DFT results

Crystal, Space group, Method, Result
cubic Pt3La, Pm-3m, HSE06, density of states N(E) averaged over approximately EF ± 0.2 eV 0.356 states/eV per atom; ⟨vF⟩ 6.912 10⁵ m/s
tetragonal Mo2P, I4/mcm, RPA@r2SCAN, formation energy from the elements -0.3 eV/atom